Computed values

Q: What does MACE-MPA-0 (machine-learned potential) give for TmAgGe (P-62m, hexagonal) (biaxially strained by -1.5% in the (0001) plane)?
A: The volume per atom is 20.0 Å³ per atom.

Q: What does PBE+D3(BJ) give for VWN2Se2 (P4/mmm, tetragonal) (biaxially strained by +3% in the (001) plane) (remark: doubtful: the average over energy may be far from the value at the Fermi level itself, and can even change the other way)?
A: The DOS within ~0.2 eV of EF is 0.586 states/eV per atom and the degree of spin polarisation around EF is 13.48 %.